According to PBEsol, a (001)-cut slab of InSn2 (about 7 Å thick) has a cell length a of 3.270 angstrom, a nearest-neighbor distance averaged over all atoms of 3.270 angstrom and a thickness t measured between outermost atomic centres of 4.780 angstrom. At the r²SCAN level, neutral O at an interstitial site (O_i) in Sr3Zn11 (#12) (28-atom cell) shows an average DOS within approximately ±0.4 eV of the Fermi level of 0.336 states/eV per atom.